Calculations on Sn substituting for Al (next to 12 Al) in Cu2Al5 (R-3m) (1 in 35) with r2SCAN meta-GGA yield a substitution energy of 1.20 eV.
With DFT (PBEsol), we obtain for an aluminum substitutional on platinum in Pt2In3 (No. 164) (sublattice concentration 1/12) (remark: doubtful) a substitution energy of 1.66 eV.
Calculations on a nickel substitutional on palladium in cubic PdSe2 (sublattice concentration 1/8) with HSE06 hybrid DFT yield a substitution energy of 0.29 eV.
Calculations on P substituting for O (site 2 of 4) in Ti3SnO8 (P2) (1 in 16) with r²SCAN+rVV10 yield a substitution energy of 7.20 eV.
With r²SCAN+rVV10, we obtain for a platinum substitutional on nickel (12-fold site) in Ni4GeSi (No. 99) (sublattice concentration 1/16) (remark: doubtful: it includes the strain energy of another functional's geometry) a substitution energy of 0.29 eV.
With r2SCAN meta-GGA, we obtain for a germanium substitutional on bismuth in Pd5BiSe (No. 123) (sublattice concentration 1/4) a substitution energy of -0.11 eV.
Calculations on a selenium substitutional on titanium in Ba2TiO4 (No. 14) (sublattice concentration 1/4) with DFT (PBEsol) yield a substitution energy of 7.44 eV.
Calculations on a selenium substitutional on boron in WB (No. 15) (sublattice concentration 1/14) with N12 (remark: doubtful: it includes the strain energy of another functional's geometry) yield a substitution energy of 5.32 eV.